When Al(111)/1L SnSe₂ is calculated with r²SCAN+rVV10 (remark: the sheet didn't stay whole), the rigid work of separation is 4.010 J/m², the interfacial spacing is 2.001 Å, the work function Φ of the contact is 4.134 eV and the vacuum level change (sheet-covered minus bare surface) is 1.490 eV.